Calculated properties

Compound & Space group & System & experiment & Functional & Remark & Result \\
\hline
MgAl$_2$H$_8$ (magnesium alanate) & - & point defect Cd$_{Al}$ in a sheet, 1 in 8 & - & GGA-PBEsol & doubtful & net spin magnetization integrated over the cell 1 μB \\
SnC (tin carbide) & P6$_3$mc & vanadium incorporated on the tin sublattice (site 2 of 2), under +0.8% of biaxial strain in the (0001) plane, 25% V & - & PBEsol0 & - & calculated width of the largest electronic gap close to E$_F$ 0.220 eV; calculated gap between the highest occupied and lowest unoccupied levels 0.000 eV; net spin magnetization integrated over the cell 1 μB; largest local magnetic moment (spin contribution) 0.946 μB \\
Ba2AgSb & Fm-3m & (110) surface, 8.9 Å film & - & PBE+D3(BJ) & - & calculated minimum vertical band gap 0.283 eV \\
BaHfPt$_2$Bi$_2$ & R3m & - & - & PET-MAD-S 1.6 (machine-learned potential) & - & atomic volume 27.8 Å³ per atom \\
tetragonal lanthanum dicarbide & - & (001)-oriented surface, 9.8 Å film & - & LDA & doubtful: it includes the strain energy of another functional's geometry & surface energy 1.09 J/m^2 \\
RuNiAl$_2$ & P4/mmm & (110)-oriented surface, 4.2 Å film & - & GGA-PBEsol & - & work function 4.84 eV \\
Sc$_2$Ga$_2$AlN$_5$ & R-3m & point defect Sc$_{Al}$ (q = 0), 40-atom cell, from the pure elements & - & optB86b-vdW & doubtful: it includes the strain energy of another functional's geometry & defect formation energy -0.98 eV \\
TiSiC2 & R3m & - & - & HSE & - & calculated width of the largest electronic gap close to E$_F$ 2.085 eV; calculated gap between the highest occupied and lowest unoccupied levels 2.085 eV \\
TiTaAl$_4$ & Amm2 & (010)-oriented surface, 3.9 Å film & - & optB88-vdW & - & work function 4.41 eV \\
ordered Sn$_{0.5}$Si$_{0.5}$O$_2$ & Cmmm & point defect N$_{O}$ (4-fold site), 12.5% N & - & GGA-PBEsol & - & calculated width of the largest electronic gap close to E$_F$ 0.630 eV; calculated gap between the highest occupied and lowest unoccupied levels 0.630 eV \\
AgCuIn4 & Cmme & (110) surface, 4.7 Å film & - & optB88-vdW & doubtful & DOS within ~0.2 eV of E$_F$ 0.477 states/eV per atom \\
RuCo$_3$Ni$_2$ & Pmmm & (110)-oriented surface, 6.1 Å film & - & GGA-PBEsol & - & surface energy 2.43 J/m^2 \\
CoPdSi2 & P21 & (001) surface, 4.6 Å film & - & GGA-PBEsol & - & DOS within ~0.2 eV of E$_F$ 0.520 states/eV per atom \\
brizziite (sodium antimonate) & - & (11-20)-oriented surface, 5.3 Å film & bulk NaSbO3 (ilmenite, R-3): band gap 3.6 eV & GGA-PBEsol & doubtful: the cells may differ in a second way, such as a distortion that only some of them made, so their differences needn't come from the stated change & calculated VBM–CBM gap 2.24 eV \\
ordered Ta$_{0.5}$Nb$_{0.5}$As$_2$ & Cm & - & - & HSE & - & calculated VBM–CBM gap 0.00 eV \\
anatase hafnium oxide & I4$_1$/amd & (001)-oriented surface, 10.5 Å film & - & r²SCAN & doubtful: it includes the strain energy of another functional's geometry & surface energy 1.46 J/m^2 \\
Cd2HgSSe2 & Imm2 & - & - & HSE06@PBE & - & calculated minimum vertical band gap 1.002 eV \\
TiAl$_2$ & Cmmm & (010)-oriented surface, 12.2 Å film & - & GGA-PBEsol & - & work function 4.30 eV \\
LiYAlSi2 & Imm2 & - & - & GGA-PBE & - & DOS within ~0.2 eV of E$_F$ 0.466 states/eV per atom \\
MgCu2SnSe4 & C2/m & (100) surface, 12.6 Å film & - & GGA-PBEsol & - & DOS within ~0.2 eV of E$_F$ 0.396 states/eV per atom \\
Na$_2$CdPb & F-43m & (110)-oriented surface, 10.6 Å film & - & GGA-PBEsol & doubtful & DOS within ~0.2 eV of E$_F$ 0.211 states/eV per atom \\
rock-salt potassium chloride & Fm-3m & (110)-oriented surface, 15.8 Å film & KCl (Fm-3m): ionisation energy 8.72 eV (photoelectric threshold) & HSE & - & IP 6.76 eV \\
RuNiSi$_2$ & Pmn2$_1$ & - & - & GGA-PBE & - & formation energy -0.57 eV per atom \\
Hf$_2$TiSnS$_8$ & Cm & 2D form, 1 layer & - & LDA & - & direction-averaged hole mass m$_h$ (harmonic mean) 0.323 mₑ \\